DFT results

yttrium platinum borocarbide (space group No. 139), neutral interstitial C (Cᵢ), 30-atom cell by LDA => electronic DOS in a window of about ±0.4 eV centered on the Fermi energy 0.277 states/eV per atom
NbSbTa₂ (space group No. 131), neutral missing Sb atom (v_Sb), 32-atom cell, from the pure elements by LDA (remark: doubtful: it includes the strain energy of another functional's geometry) => ΔE_f 5.52 eV
CoNiPtSi₃ (space group No. 160), (11-20) face, 7.4 Å film by PBEsol (remark: doubtful: the cells may differ in a second way, such as a distortion that only some of them made, so their differences needn't come from the stated change) => WF 4.90 eV
Sn2NiF6 (space group P-3), (10-10) surface, 15.2 Å film by r2SCAN => electron affinity χ 3.78 eV
Al₃Co₂Ti (space group No. 123) by r2SCAN => cell volume per atom 12.8 A^3/atom
Sc2InS (space group R-3m), (11-20) surface, 7.1 Å film by LDA => WF 3.44 eV
ClFeO₂Sr (space group No. 12), (110) face, 10.8 Å film by PBEsol (remark: not the ground state) => electron affinity χ 3.90 eV
Y8As4P3S (space group R-3m) by HISS => electronic DOS in a window of about ±0.4 eV centered on the Fermi energy 0.140 states/eV per atom
silicon sesquitelluride, Al dopant on a Si site (Al_Si) (4-fold site) in a sheet, 1 in 16 by PBEsol => ΔE_sub -0.28 eV
KRbLi2Te2 (space group P4mm) by HSE06 => arithmetic mean of the Voigt and Reuss shear moduli 11.64 GPa, Young's modulus E in the Hill approximation 29.10 GPa, formation energy referenced to the P4/nmm phases of RbLiTe and KLiTe 3.225 meV/atom, Poisson's ratio (Hill) 0.250, polycrystalline P-wave velocity 3.167 km/s, transverse wave speed c_T in a polycrystalline solid 1.829 km/s
SrV3O7 (space group Pmmn) by PBEsol => theoretical largest spacing between adjacent energy levels near the Fermi level 0.615 eV, theoretical E_LUMO − E_HOMO 0.615 eV
HfO₈SiTi₂ (space group No. 10) by HSE06 => theoretical largest spacing between adjacent energy levels near the Fermi level 3.326 eV, theoretical E_LUMO − E_HOMO 3.326 eV
ordered Sc₂In₀.₅Ga₀.₅N (space group No. 187), S dopant on a N site (S_N), 1 in 8 by LDA => electronic DOS in a window of about ±0.4 eV centered on the Fermi energy 0.513 states/eV per atom
YScIn2N4 (space group P4mm) by HSE12s => theoretical bandgap energy 1.72 eV
AgCNO (space group No. 148), B dopant on a N site (B_N), 1 in 12 by HSE06 => theoretical largest spacing between adjacent energy levels near the Fermi level 1.950 eV, theoretical E_LUMO − E_HOMO 1.950 eV, total spin moment per cell 2 Bohr magnetons, largest local magnetic moment (spin contribution) 0.587 Bohr magnetons
C₆TiZr₅ (space group No. 2), Cl dopant on a C site (Cl_C) (next to 6 Zr), 1 in 18 by LDA => electronic DOS in a window of about ±0.4 eV centered on the Fermi energy 0.200 states/eV per atom
ordered Cs₀.₅Na₀.₅CdSb (space group No. 164), (11-20) face, 4.8 Å film by HSE06 (remark: doubtful: this k-mesh is coarse for a metal) => electron affinity χ 2.54 eV
MoRuTaTi (space group No. 216), W dopant on a Mo site (W_Mo), 1 in 8 by HSE06 => ΔE_sub 0.50 eV
vanadium(IV) selenide, I dopant on a Se site (I_Se) in a sheet, 12.5% I by HISS (remark: doubtful) => theoretical largest spacing between adjacent energy levels near the Fermi level 1.213 eV
FeHf₂V₃ (space group No. 194), (10-10) face, 4.4 Å film by HSEsol => WF 3.62 eV
Ca8PN4 (space group F-43m), (001) surface, 5.2 Å film by PBEsol => electronic DOS in a window of about ±0.2 eV centered on the Fermi energy 0.222 states/eV per atom
Hf4Zr3C7 (space group Cm), N substituting for C (site 4 of 7), 1 in 21 by PBEsol => ΔE_sub -2.33 eV
PS₃Zn (space group No. 2), isolated sheet, 1 layer by rVV10 => electron affinity χ 3.74 eV
Ag₂AlBa (space group No. 166), (11-20) face, 11.4 Å film by PBEsol => WF 3.35 eV